Computed values

Hf2O8SiZr (Pmm2), on the lattice of Hf2ZrTiO8 by PBEsol => mean distance to the nearest neighbour 2.000 Å, mean distance from the Si site to its 4 nearest neighbours 1.939 Å
Zn2Si2S3Te3 (C2/m), +3% shear strain between [001] and [010] by PBE => mean distance to the nearest neighbour 2.433 Å, shortest distance from S to its first shell of neighbours 2.203 Å, longest distance from S to its first shell of neighbours 2.717 Å
Ni3SbSi5 (P3m1), on the lattice of Ni3Si5As by PBEsol => mean distance to the nearest neighbour 2.285 Å, mean distance from the Sb site to its 10 nearest neighbours 2.766 Å
LaNbO4 (P-4m2), on the lattice of YNbO4 by r2SCAN => mean distance to the nearest neighbour 2.136 Å, mean distance from the La site to its 4 nearest neighbours 2.272 Å
CaIrO3 (Cmcm), +1.6% biaxial strain in the (001) plane, other dimensions held by PBEsol => mean distance to the nearest neighbour 2.077 Å, shortest distance from O to its first shell of neighbours 1.975 Å, longest distance from O to its first shell of neighbours 2.050 Å
BaBi2Mn2 (I4/mmm), on the lattice of BaMn2Sb2 by PBEsol => mean distance to the nearest neighbour 2.854 Å, mean distance from the Bi site to its 4 nearest neighbours 2.684 Å
full-Heusler AlFe2Nb, +1.5% biaxial strain in the (001) plane, other dimensions held by PBE => mean distance to the nearest neighbour 2.584 Å, shortest distance from Al to its first shell of neighbours 2.584 Å, longest distance from Al to its first shell of neighbours 2.584 Å
Ga2AlN2As (P3m1), +3.6% uniaxial strain along [11-20], other dimensions held by PBEsol => mean distance to the nearest neighbour 2.017 Å, shortest distance from N to its first shell of neighbours 1.910 Å, longest distance from N to its first shell of neighbours 2.063 Å
C5Nb2Ta3 (C2/m), +2% uniaxial strain along [010], other dimensions held by r2SCAN => mean distance to the nearest neighbour 2.227 Å, shortest distance from C to its first shell of neighbours 2.213 Å, longest distance from C to its first shell of neighbours 2.286 Å
GaPtRe2 (Pmmm), on the lattice of Mn2PtGa by PBEsol => mean distance to the nearest neighbour 2.577 Å, mean distance from the Re site to its 12 nearest neighbours 2.676 Å
HgPd5 (P3m1), +1% biaxial strain in the (11-20) plane, other dimensions held by PBE => mean distance to the nearest neighbour 2.812 Å, shortest distance from Hg to its first shell of neighbours 2.880 Å, longest distance from Hg to its first shell of neighbours 2.918 Å
O3PbTi (R3m), on the lattice of BaTiO3 by PBEsol => mean distance to the nearest neighbour 1.986 Å, mean distance from the Pb site to its 12 nearest neighbours 2.850 Å
Hf2Pd (Fm-3m), on the lattice of PdAl2 by PBE => mean distance to the nearest neighbour 2.574 Å, mean distance from the Hf site to its 4 nearest neighbours 2.574 Å
Pt3IrSi4 (Pm), +3% biaxial strain in the (001) plane, other dimensions held by PBE => mean distance to the nearest neighbour 2.442 Å, shortest distance from Pt to its first shell of neighbours 2.426 Å, longest distance from Pt to its first shell of neighbours 3.016 Å
Cd2SeTe (Cm), +3% uniaxial strain along [010], other dimensions held by r2SCAN => mean distance to the nearest neighbour 2.735 Å, shortest distance from Cd to its first shell of neighbours 2.679 Å, longest distance from Cd to its first shell of neighbours 2.857 Å
AlInPSb (Pmm2), +2% biaxial strain in the (001) plane, other dimensions held by PBE => mean distance to the nearest neighbour 2.584 Å, shortest distance from Sb to its first shell of neighbours 2.689 Å, longest distance from Sb to its first shell of neighbours 2.821 Å
chalcopyrite As2BeSn, +1% uniaxial strain along [110], other dimensions held by PBEsol => mean distance to the nearest neighbour 2.351 Å, shortest distance from As to its first shell of neighbours 2.261 Å, longest distance from As to its first shell of neighbours 2.269 Å
In3Ga3N4As2 (P3m1), +2.25% uniaxial strain along [0001], other dimensions held by PBEsol => mean distance to the nearest neighbour 2.174 Å, shortest distance from In to its first shell of neighbours 2.147 Å, longest distance from In to its first shell of neighbours 2.223 Å
HfLi2O6W (R3), -4.5% uniaxial strain along [0001], other dimensions held by PBE => mean distance to the nearest neighbour 1.944 Å, shortest distance from Li to its first shell of neighbours 1.969 Å, longest distance from Li to its first shell of neighbours 2.232 Å
ZrTiSi4 (F222), +3% uniaxial strain along [001], other dimensions held by PBEsol => mean distance to the nearest neighbour 2.641 Å, shortest distance from Ti to its first shell of neighbours 2.672 Å, longest distance from Ti to its first shell of neighbours 2.885 Å
BrOSb, ultrathin sheet by PBEsol => mean distance to the nearest neighbour 2.462 Å, height between the outermost atoms 6.452 Å, lattice constant a 3.833 Å, lattice constant b 4.174 Å, mean distance from the Sb site to its 4 nearest neighbours 2.301 Å
CdSeSnTe (P3m1), on the lattice of CdZnSeTe by PBEsol => mean distance to the nearest neighbour 2.548 Å, mean distance from the Sn site to its 4 nearest neighbours 2.660 Å
InN7Sc3Y3 (R3m), +1.5% biaxial strain in the (0001) plane, other dimensions held by PBEsol => mean distance to the nearest neighbour 2.347 Å, shortest distance from In to its first shell of neighbours 2.359 Å, longest distance from In to its first shell of neighbours 2.361 Å
hcp Fe (P63/mmc), +3% uniaxial strain along [11-20], other dimensions held by PBE (remark: doubtful) => mean distance to the nearest neighbour 2.413 Å, shortest distance from Fe to its first shell of neighbours 2.413 Å, longest distance from Fe to its first shell of neighbours 2.532 Å
MoSe2Te2W (P3m1), +4.5% shear strain between [11-20] and [0001] by PBE+D3(BJ) => mean distance to the nearest neighbour 2.595 Å, shortest distance from Se to its first shell of neighbours 2.534 Å, longest distance from Se to its first shell of neighbours 2.551 Å
PtRuSi2Zr (I-4m2), on the lattice of ZrRuNiSi2 by PBE => mean distance to the nearest neighbour 2.433 Å, mean distance from the Pt site to its 4 nearest neighbours 2.356 Å
Hg5SSe5Zn (Pm), on the lattice of Cd5ZnSSe5 by PBE => mean distance to the nearest neighbour 2.586 Å, mean distance from the Hg site to its 4 nearest neighbours 2.669 Å
Bi3In4Sb (Amm2), +1.6% uniaxial strain along [010], other dimensions held by PBEsol => mean distance to the nearest neighbour 3.078 Å, shortest distance from Sb to its first shell of neighbours 3.016 Å, longest distance from Sb to its first shell of neighbours 3.056 Å
C6Si5Sn (P3m1), -3% uniaxial strain along [1-100], other dimensions held by PBEsol => mean distance to the nearest neighbour 1.886 Å, shortest distance from Sn to its first shell of neighbours 2.033 Å, longest distance from Sn to its first shell of neighbours 2.178 Å
TlGaAs2 (P4/mmm), on the lattice of TlInAs2 by PBEsol => mean distance to the nearest neighbour 2.794 Å, mean distance from the Ga site to its 8 nearest neighbours 2.929 Å
FeNi (R-3m), +1% uniaxial strain along [0001], other dimensions held by PBEsol => mean distance to the nearest neighbour 2.472 Å, shortest distance from Fe to its first shell of neighbours 2.472 Å, longest distance from Fe to its first shell of neighbours 2.502 Å
NaLaTi2O6 (Amm2), +2.4% biaxial strain in the (010) plane, other dimensions held by PBEsol => mean distance to the nearest neighbour 2.045 Å, shortest distance from Na to its first shell of neighbours 2.556 Å, longest distance from Na to its first shell of neighbours 3.034 Å